DFT results

Compound; Symmetry; Case; Functional; Remark; Result
a free-standing (110) film of 8 cation layers cut from polar orthorhombic (Pca21) ZrO2; -; polar axis c, with 1 × (O replaced by 2 F) on each face per 37 Å² cell; r2SCAN+rVV10; not checked against measurements; "polar displacement at the film center normalized to the bulk value (along the bulk polar direction) 88 %; size of the in-plane polar shift between the cation and anion sublattices in the middle of the film 0.254 Å; magnitude of the relative cation–anion displacement along the surface normal in the middle of the slab 0.000 Å"
Hf(NH3)CpCl adsorbed on Hf/N-terminated HfN(100); -; -; r2SCAN+rVV10//rev-vdW-DF2; "the same calculation in rev-vdW-DF2 missed its lab check; the program warned about an electronic state"; energy of formation from Hf(s), CH₄(g), HCl(g), NH₃(g) and H₂(g) 1.72 eV
bond scission in a free Rh(O₂CH) molecule yielding Rh and O₂CH; -; -; r2SCAN-D4//ωB97X-D3(BJ); "not checked against measurements; a ground state's spin is unsure; an atom's spin-orbit lowering may be too small"; dissociation energy at 0 K 3.49 eV
bare Si(100) in the p(2×2) buckled-dimer reconstruction; -; "Si atom (in C3H10NSi; bonded to N and 3 C) of reacted SiMe3(NHSiMe3) (split into C3H9Si (on Si) and C3H10NSi (on Si)), coverage 0.85 per nm²"; PBEsol ΔSCF on r2SCAN+rVV10 geometries; "its lab check passed, but had no case like this; other products may be lower"; "Si 2p3/2 BE (vs. E_vac of the adsorbate-free surface, one-point calibration to experiment) 105.34 eV; Si 2p3/2 relative binding energy (substrate line set to zero) 1.00 eV"
the reaction Ir(CH2CHCH2)* → Ir(CH2CHCH)* + H* on Si-terminated IrSi(011) (axes b < a < c); -; -; rev-vdW-DF2; the barrier may be too low, as DFT didn't follow the whole path; "C-H separation at the saddle point for the dissociating bond 1.45 Å; magnitude of the imaginary frequency at the transition state in the rigid-slab approximation 793 cm-1; net charge on the adsorbate at the saddle point (Bader partitioning) -0.77 e; change in forward activation energy on including zero-point energy -0.16 eV"
ZrO₂ in the monoclinic P21/c phase, Ga substituting on 3.12% of cation sites and F on 1.56% of anion sites; -; stress-free, one quasi-random Zr31GaO63F cell; DFT-HSE06; not checked against measurements; "minimum pseudocubic lattice parameter 5.148 Å; length of the middle pseudocubic axis 5.183 Å; maximum pseudocubic lattice parameter 5.332 Å"
amorphous SiO₂ film surface with an areal OH density of 4.1/nm²; -; reaction O-H* + Ru(dmpd)2 → O-Ru(dmpd)* + Hdmpd (Ru(dmpd)2 = bis(2,4-dimethylpentadienyl)ruthenium), 1.45 nm² cell; r2SCAN+rVV10; "not checked against measurements; one patch of a glass that a learned potential made; the slab has a lower form"; "reaction energy to the adsorbed products, relative to the separated reactants -0.74 eV; ΔE_rxn (separated reactants → separated products) 0.94 eV; energy of the separated products relative to the separated reactants, with surface annealing 0.83 eV; product desorption energy 1.68 eV"
perovskite SrTiO3 with 1 Zr for Ti in 4 formula units; -; (110) film at -2% biaxial strain, space group P1; DFT (LDA); "not checked against measurements; for one orientation of the dopants"; "elastic strain energy relative to the stress-free state 62.3 meV per formula unit; average biaxial stress (+ tensile, − compressive) -7.2 GPa"
gas-phase dissociation Rh(CO)(PMe3)⁻ → Rh(CO)⁻ + PMe3; -; -; ωB97M-V//ωB97X-D3(BJ); not checked against measurements; ΔE_diss(0 K) 1.63 eV
C₂H₄_ads → CH₂CH_ads + H_ads on aluminum-terminated Al₃Ti(110); -; -; harmonic transition-state theory on RPBE//rev-vdW-DF2; the reactant is unbound in this method, so this means little; "log10(k_f/s⁻¹) at 200 °C 5.5; log10(k_f/s⁻¹) at 300 °C 6.8; log10(k_f/s⁻¹) at 400 °C 7.8"
activated complex through which RhCl₃ and BH₃ exchange ligands in the gas phase to form RhHCl₂ and BH₂Cl; -; triplet path; ωB97X-D3(BJ); -; "r_Rh–Cl (breaking bond) 2.22 Å; MBO(Rh–Cl) for the breaking bond 0.83; r_B–H (breaking bond) 1.32 Å; MBO(B–H) for the breaking bond 0.56; distance between the Rh and H atoms of the bond being made 1.82 Å; Mayer bond order (MBO) of the Rh–H bond being formed 0.41"
low-density a-InGaZnO₄ (ρ = 5.24 g/cm³); -; "In atom (bonded to 6 O; 3.25 Å from the defect) at interstitial H (charge -1; as a hydroxyl; nearest metals Zn at 2.3 Å, Zn at 2.6 Å, In at 2.9 Å, In at 3.0 Å and In at 3.3 Å)"; HSE06 on r2SCAN geometries; "such values missed their lab check, which had only other elements; a learned potential made the glass; metals trap two of the electrons, and in HSE06 such forms are almost never as stable as charge +1"; ¹¹⁵In C_Q 229 MHz
tetragonal (P42/nmc) ZrO₂:La with La at a cation-site fraction of 18.8% and compensating V_O at an O-site fraction of 4.69%; -; stress-free, one quasi-random Zr26La6O61 cell; DFT-r2SCAN; "the same calculation in r2SCAN+rVV10 missed its lab check; the tetragonal cell is distorted, and is tetragonal only on average; nearer to cubic than to tetragonal"; "one third of the trace of the static dielectric tensor at fixed strain 32.1; smallest eigenvalue of the static ε_r tensor at zero strain change 28.0; intermediate principal value of the clamped static dielectric tensor 30.8; maximum principal value of the clamped static dielectric tensor (constant strain) 37.6"
electron-induced ion-pair dissociation of gaseous Mo(CO)₂(NH₃) into NH₃⁺ and Mo(CO)₂⁻; -; -; B2GP-PLYP-D3(BJ)//ωB97X-D3(BJ); "not checked against measurements; a ground state's spin is unsure"; thermochemical onset at 0 K 10.16 eV
amorphous In-Ga-O with In:Ga = 1:1; -; O atom (bonded to 1 In and 2 Ga at 1.82 to 2.26 Å), defect-free, quenched sample 3; LAK on r2SCAN geometries; "such values missed their lab check; a learned potential made the glass"; oxygen-17 quadrupolar coupling C_Q 6.04 MHz
tetragonal rutile SnO₂; -; oxygen interstitial (Oᵢ), charge +1, spin 1/2, about C1 symmetry, nucleus: O with 3 Sn at 2.05 to 2.11 Å, 2.63 Å from the atom with the most spin; DD-PBE0 on HSE06 geometries; -; "isotropic part of the ¹⁷O hyperfine tensor -4.82 MHz; anisotropic part b of the ¹⁷O hyperfine interaction (A∥ = a_iso + 2b) -2.68 MHz; ¹⁷O C_Q 6.73 MHz; integrated spin magnetization in the atom's Voronoi volume 0.014 electrons"
amorphous Al2O3 with 7.2 OH per nm²; -; "reaction O-H* + MoO2Cl2 → O-MoO2Cl* + HCl at a full inhibitor layer of ethanol (bound by EtOH + OH* → C2H5O* + H2O; 5.4 per nm²), 1.11 nm² cell"; HSE06-D3(BJ)//r2SCAN+rVV10; "not checked against measurements; one patch of a glass that a learned potential made; the slab has a lower form"; "E_TS relative to the separated reactants -0.35 eV; activation energy from the adsorbed state 0.59 eV; reaction energy to the adsorbed products, relative to the separated reactants -0.39 eV; ΔE_rxn (separated reactants → separated products) -0.71 eV"
the gas-phase dissociative electron attachment e⁻ + NbH → Nb + H⁻; -; -; B2GP-PLYP-D3(BJ)//ωB97X-D3(BJ); not checked against measurements; thermochemical onset at 0 K 2.15 eV
bare W(110) slab; -; reaction Mo(NMe2)4 → Mo(NMe2)3* + NMe2* (Mo(NMe2)4 = tetrakis(dimethylamido)molybdenum), 1.13 nm² cell; optB88-vdW//r2SCAN+rVV10; "r2SCAN+rVV10 missed its lab check on barriers; a higher saddle may lie on the way; a lower, reacted state exists; other bonds change too; the adsorbed molecule has a nearly broken bond"; activation energy from the adsorbed state 0.04 eV
amorphous HfO₂ film surface with an areal OH density of 6.7/nm²; -; "reaction O-[C5H13O2Si]* + Hf(OtBu)4 → O-Hf(OtBu)3* + [C5H13O2Si]OtBu* (Hf(OtBu)4 = tetrakis(tert-butoxo)hafnium) at a full inhibitor layer of trimethoxy(propyl)silane (bound by Si(nPr)(OMe)3 + H* → SiC5H13O2* + CH4O; 2.5 per nm²), 1.19 nm² cell"; r2SCAN+rVV10; "not checked against measurements; a higher saddle may lie on the way; an unconfirmed saddle; crowded by its periodic images; one patch of a glass that a learned potential made"; activation energy from the adsorbed state 3.04 eV
amorphous InGaZnO_x (In/Ga/Zn molar ratio 1/2/1); -; "In atom (bonded to 6 O; 3.13 Å from the defect) at interstitial H (charge -1; as H on metal; nearest metals Zn at 1.6 Å, Ga at 1.8 Å, In at 3.1 Å, Ga at 3.2 Å and Ga at 3.2 Å)"; DFT-r2SCAN; "such values missed their lab check, which had only other elements; a learned potential made the glass; usually not the lowest form at this charge"; "¹¹⁵In C_Q 306 MHz; EFG asymmetry parameter η 0.74"
the aqueous cleavage of the Ge-Ge bond of GeF3-GeH3 (a cluster model of germanium) by HF; -; 3 further explicit waters, etchant at 1 mol/L, associative path; PBE0-D3(BJ)/SMD//B3LYP-D4; this method missed its lab check; "relative Gibbs energy of the pre-reactive complex (25 °C, separated reactants as zero) 32.6 kJ/mol; G_rel of the intermediate (adduct, 25 °C, separated reactants as reference) 19.0 kJ/mol; Gibbs energy of the second transition state relative to the separated reactants (Ge-O forms, Ge-Ge breaks and H transfer, 25 °C) 185.2 kJ/mol; relative free energy of the product complex (PC) at 25 °C, with the sum of the isolated reactants set to zero 33.2 kJ/mol"
NH₃ on unpassivated Ge(111) (2×2) with adatoms and rest atoms; -; coverage 0.60 per nm², intact; r2SCAN+rVV10; a bond of the surface opens; "shortest bond from adsorbate N to surface Ge 2.10 Å; largest change in N–H bond distance upon adsorption 0.006 Å"
perovskite SrTiO₃ with 1 Ti replaced by Hf in a supercell of 4 formula units; -; (001) film clamped to the lattice of SrVO3, space group P4, pseudocubic axes a ≤ b, single domain at 0 K and fixed strain; r2SCAN+rVV10 with PBEsol's Born charges and ε∞; "this method missed its lab check; for one orientation of the dopants; the cell is polar, so this may be a frozen ferroelectric's response; r2SCAN+rVV10 missed a lab check of how strain shifts anatase's soft mode; omits the quantum motion that keeps real SrTiO3 non-polar"; "out-of-plane induced polarization at 1 MV/cm (softer sense) 3.56 μC/cm²; energy-storage density W at 1 MV/cm normal to the film in the softer sense 1.74 J/cm³"
an interstitial O2 molecule in amorphous In-Ga-Zn oxide (In:Ga:Zn = 3:1:2); -; at a site beside a void where it rests at charge 0 as a triplet O2 molecule, with O bonded to Zn at 2.45 Å, and O bonded to no metal; DD-PBE0; "a learned potential made the glass; not checked against measurements, and a related check on crystals missed; one site in one model"; (−2/0) CTL below the CBM 0.60 eV
gas-phase reaction Al(CH3CH(CH3)O)(N(CH3)2)2 → Al(N(CH3)2)2 + CH3CH(CH3)O; -; -; a collision-limit estimate on CCSD(T)//PBE0-D3(BJ) with Lindemann falloff; not checked against measurements; lg(k_upper / s⁻¹) at 300 °C, 100 Pa of N₂ -25.0
neutral N atom interacting with a neutral Cu atom in vacuum; -; lowest electronic state found, positive if the Cu end is positive; scalar-relativistic r2SCAN; -; "dipole moment function μ(R) at R = 0.125 Å -0.32 D; dipole moment function μ(R) at R = 0.15 Å 0.29 D; dipole moment function μ(R) at R = 0.2 Å 0.63 D; dipole moment function μ(R) at R = 0.25 Å 0.39 D; dipole moment function μ(R) at R = 0.3 Å -0.04 D; dipole moment function μ(R) at R = 0.35 Å -0.51 D"
B- and P-doped silica glass with B:P:Si = 3:2:14 (simulated as Si₂₈B₆P₄O₇₅); -; one HCl molecule, at one cell's lowest site, centred 3.07 Å from the nearest atom of the undisturbed glass, closest contact H to O 1.88 Å; r2SCAN on r2SCAN+rVV10 geometries; "not checked against measurements; the glass is a bond-switching model; for the intact gas, which may also react with the glass"; gas insertion energy E_ins (w.r.t. the free gas, negative for binding) -0.16 eV
reaction Cu(CH3CH(CH2)CH3)* + H* → Cu* + CH3CH(CH3)CH3* on Al-terminated θ-CuAl2(001); -; -; harmonic transition-state theory on r2SCAN+rVV10//rev-vdW-DF2; "the same calculation in rev-vdW-DF2 missed its lab check on barriers; a lower minimum lies just before the saddle"; "log₁₀(k_1/s⁻¹), forward step, per site with θ = 1 for each adsorbed reactant, T = 200 °C 6.5; log₁₀(k_1/s⁻¹), forward step, per site with θ = 1 for each adsorbed reactant, T = 300 °C 7.6; log₁₀(k_1/s⁻¹), forward step, per site with θ = 1 for each adsorbed reactant, T = 400 °C 8.4"
wurtzite BeO; P6₃mc; oxygen vacancies, charge +2, no free-carrier scattering, 1e20 defects/cm³, averaged over directions; HSE06 (partly with r2SCAN force constants) + T-matrix and Boltzmann transport; "the same calculation in r2SCAN missed its lab check on dopants that give free carriers; the defect's scattering is probably a little low; a lower structure may have been missed; this charge state may not be the stable one"; "κ_L at 200 K 251 W/m·K; κ_L at 400 K 134 W/m·K; κ_L at 600 K 97.3 W/m·K"
short-circuited Mo(110)/Hf₀.₅Zr₀.₅O₂(001)/Mo(110) capacitor with a polar Pca2_1 film; -; 8 cation planes thick, ordered alloy, bcc Mo strained to fit the film, abrupt single-domain model, polarization counted from cubic fluorite, with 1/2 O added and 1/2 H added for each outermost cation at its top interface, polarized away from the top interface; r2SCAN+rVV10; not checked against measurements; polarisation along the film normal at mid-thickness as a proportion of its bulk value 95 %
gas-phase silylation Pt(MeCp)(CH3)3 + Si2H6 → Pt(MeCp)(SiH3)(CH3)2 + SiH3CH3; -; -; ωB97X-D3(BJ); -; "change in entropy from reactants to products at 298 K and 1 bar -12.6 J/(mol K); ZPE contribution to the enthalpy of reaction 2.8 kJ/mol"